Computed values

| Crystal | Space group | Case | Method | Remark | Result |
|---|---|---|---|---|---|
| BiSbSeTe₂ | Cm | - | PBE+D3(BJ) | - | E − E(C2/m order, 56% unlike pairs) 1.240 meV per atom |
| CaIn₂Si₂ | P4mm | -1% equibiaxial strain in (001) | DFT-PBEsol | doubtful | density of states within about 0.2 eV of the Fermi energy 0.155 states/eV per atom |
| Pt₂InSb | P2₁/m | - | DFT-r2SCAN | - | density of states within about 0.2 eV of the Fermi energy 0.432 states/eV per atom |
| K₂SnGeI₆ | Pm | - | BLYP | - | calculated minimum direct band gap 2.145 eV |
| SnSiGe₂ | Pmm2 | pressurized to 1 GPa | DFT-PBE | - | volume per atom 25 Å^3/atom |
| Zn₃CdF₈ | Pm3̄m | - | PBE+D3 | without LO-TO splitting | highest-frequency Γ mode without LO–TO splitting 461 cm^-1 |
| Cd6S3Se2Te | P31m | -3% uniaxial strain along [1-100] | PET-OMAD-S (machine-learned potential) | - | strain-induced change in total energy 3.583 meV per atom; applied uniaxial stress (σ > 0 for tension) -1.370 GPa |
| hexagonal nickel(II) selenide | P6₃/mmc | -1% equibiaxial strain in (112̄0) | vdW-DF-cx | - | density of states within about 0.2 eV of the Fermi energy 0.682 states/eV per atom; strain-induced change in total energy 1.575 meV per atom; direction-averaged in-plane stress σ_ip (positive for tension) -1.623 GPa |
| CuCo₂InO₄ | C2/m | -1% equibiaxial strain in (001) | DFT-PBE | - | volume per atom 11 Å^3/atom |
| Fe₃CoNi₂ | P4/mmm | +1% equibiaxial strain in (001) | DFT-PBE | - | volume per atom 11 Å^3/atom |
| proustite silver thioarsenite | - | +3% axial strain in the [0001] direction | SevenNet-l3i5 (machine-learned potential) | doubtful: it relaxed to a cell whose proportions differ from the given one's by over 8% | strain-induced change in total energy 0.337 meV per atom; applied uniaxial stress (σ > 0 for tension) 0.170 GPa |
| ScB5N6 | R32 | at 0.5 GPa | PET-MAD-S 1.6+D3(BJ) (machine-learned potential) | - | volume per atom 10 Å^3/atom |
| WTi4C5 | R-3m | +3% biaxial strain in the (10-10) plane | DFT-PBE | - | perpendicular strain ε_⊥ along the (101̄0) normal -1.530 % |
| TiCoNi2Al2 | Amm2 | +0.8% uniaxial strain along [010] | DFT (LDA) | - | density of states within about 0.2 eV of the Fermi energy 0.655 states/eV per atom |
| CrN | I4/mmm | +2.4% biaxial strain in the (001) plane, other dimensions held | DFT (LDA) | - | calculated bandgap 0.0 eV |
| CeAg₂Ga₂ | I4/mmm | - | revPBE | doubtful | density of states within about 0.2 eV of the Fermi energy 1.546 states/eV per atom; spin polarization around the Fermi energy 52.28 % |